Formula, Case, Functional, Remark, Result
InAlP2 (P-4m2) with Be on 3.12% of the In sites (3.4×10²⁰ cm⁻³), "ordered alloy, periodic array of neutral dopants, at the undoped r2SCAN lattice, no spin-orbit coupling", LAK on r2SCAN geometries, not checked against measurements, VBM position above EF 0.136 eV; distance of the Fermi level below the bottom of the conduction band 2.459 eV
Sb-doped 2H-WS2 (P63/mmc) with 2.08% of S sites substituted (7.7×10²⁰ cm⁻³), "non-SOC calculation, bulk layered phase, ordered array of charge-neutral dopants, undoped lattice constants from r2SCAN+rVV10", r2SCAN on r2SCAN+rVV10 geometries, not checked against measurements, depth of EF below the valence-band edge for rigid undoped-host bands with the same hole count 0.424 eV; D(EF) for rigid bands of the pure host at matched hole density 3.1e+21 per eV per cm³
Nb-doped 2H-MoTe2 (P63/mmc) with 2% of Mo sites substituted (2.6×10²⁰ cm⁻³), "non-SOC calculation, bulk layered phase, ordered array of charge-neutral dopants, undoped lattice constants from r2SCAN+rVV10", TASK on r2SCAN+rVV10 geometries, not checked against measurements; the sampled k-points may miss some valleys, "depth of the Fermi level below the VBM (pristine host, same hole density, compensating jellium) 0.090 eV"
GaAlAs2 (P-4m2) with Cd on 12.5% of the Ga sites (1.4×10²¹ cm⁻³), "ordered alloy, periodic array of neutral dopants, at the undoped r2SCAN lattice, no spin-orbit coupling", LAK on r2SCAN geometries, not checked against measurements, "depth of the Fermi level below the VBM (pristine host, same hole density, compensating jellium) 0.284 eV"